La3Cu4P4 (Immm), neutral O interstitial, 33-atom cell, from the pure elements | MACE-MPA-0 (machine-learned potential) (remark: doubtful: it relaxed to a cell whose proportions differ from the given one's by over 8%) | formation energy E_f -3.7 eV
Tl2PbHfSe4 (C2/c), neutral V_Pb defect, 32 atoms per supercell, pure elements as reference | DFT-PBEsol | formation energy E_f 2.2 eV
ScRhNi4 (F-43m), neutral Sc_Rh defect, 24 atoms per supercell, pure elements as reference | SCAN+rVV10 (remark: doubtful: it includes the strain energy of another functional's geometry) | formation energy E_f -1.8 eV
CaMg8Al4 (C2/m), neutral O_i defect, 26 atoms per supercell, pure elements as reference | DFT-PBEsol | formation energy E_f -4.8 eV
Hf3Zr3TaN8 (R-3m), neutral Ta_Zr defect, 30 atoms per supercell, pure elements as reference | DFT-r2SCAN | formation energy E_f 1.9 eV
ordered V3W0.5Mo0.5 (P4/mmm), neutral v_V defect (site 3 of 3), 32 atoms per supercell, pure elements as reference | PET-OMat-S (machine-learned potential) | formation energy E_f 2.9 eV
Hf3Ti7Ga3Sb3 (P-62m), neutral Hf_Ga defect, 32 atoms per supercell, pure elements as reference | PET-OMat-S (machine-learned potential) | formation energy E_f 2.2 eV
ordered CaSn0.75Ge0.25N2 (R-3m), neutral V_Ca defect (site 1 of 2), 32 atoms per supercell, pure elements as reference | DFT-PBEsol (remark: doubtful) | formation energy E_f 5.3 eV
SrPt3Si2 (P63/mmc), neutral O interstitial, 36-atom cell, from the pure elements | r2SCAN+rVV10 (remark: doubtful: it includes the strain energy of another functional's geometry) | formation energy E_f -3.5 eV
Sr2Pd4Ga3Al (P-4m2), neutral Sr vacancy, 40-atom cell, from the pure elements | DFT-r2SCAN (remark: doubtful) | formation energy E_f 3.2 eV
YSc2InN (P4/mmm), neutral Y_Sc defect, 30 atoms per supercell, pure elements as reference | PET-OMat-S (machine-learned potential) | formation energy E_f 0.2 eV
Ga3AlN3As (Pm), neutral Ga vacancy (site 1 of 6), 32-atom cell, from the pure elements | MACE-MPA-0 (machine-learned potential) | formation energy E_f 1.2 eV
Nb4AuZnC2 (P-6m2), neutral C_Zn defect, 32 atoms per supercell, pure elements as reference | PET-MAD-S 1.6 (machine-learned potential) | formation energy E_f 2.6 eV
VPtGa (Cmcm), neutral Pt_Ga defect, 24 atoms per supercell, pure elements as reference | DFT-r2SCAN | formation energy E_f 0.2 eV
La2CoNiN (P4/mmm), neutral H_i defect, 30 atoms per supercell, pure elements as reference | DFT-r2SCAN (remark: doubtful: the cells may differ in a second way, such as a distortion that only some of them made, so their differences needn't come from the stated change) | formation energy E_f -0.5 eV
Ba6PdAu2Ag (R3), neutral V_Au defect (next to 1 Ag and 6 Ba), 30 atoms per supercell, pure elements as reference | DFT-r2SCAN (remark: doubtful: it includes the strain energy of another functional's geometry) | formation energy E_f 1.6 eV
BaAu3Si (C2/m), neutral Si_Au defect (8-fold site), 30 atoms per supercell, pure elements as reference | DFT-PBEsol | formation energy E_f 0.8 eV
ordered Pb3SnSe1.5Te2.5 (Amm2), neutral Se_Pb defect (next to 5 Se and 1 Te), 32 atoms per supercell, pure elements as reference | DFT-HSE06 (remark: doubtful: it includes the strain energy of another functional's geometry) | formation energy E_f 2.7 eV
VCdI4, neutral V-on-I antisite (next to 1 Cd and 2 V) in a sheet, 36-atom cell, from the pure elements | r2SCAN+D3(BJ)-ATM (remark: doubtful: it includes the strain energy of another functional's geometry) | formation energy E_f 5.3 eV
Ba2Ga3Sn (Pmm2), neutral Sn_Ga defect (next to 2 Ga and 1 Sn), 24 atoms per supercell, pure elements as reference | PET-OMAD-S (machine-learned potential) | formation energy E_f -0.2 eV
K4MnBr6 (R-3c), neutral Mn_Br defect, 44 atoms per supercell, pure elements as reference | r2SCAN+rVV10 (remark: doubtful: it includes the strain energy of another functional's geometry) | formation energy E_f 6.5 eV
LuF3 (Pm-3m), neutral V_Lu defect, Lu-rich limit, 32-atom supercell | DFT-r2SCAN | formation energy E_f 20.6 eV
AlBP2 (Pmn2_1), neutral Al_i defect, 32 atoms per supercell, pure elements as reference | MS2 (remark: doubtful: it includes the strain energy of another functional's geometry) | formation energy E_f 1.9 eV
PdCo7Si2Ge2 (Pm), neutral Co vacancy (site 5 of 7), 24-atom cell, from the pure elements | DFT-r2SCAN | formation energy E_f 1.3 eV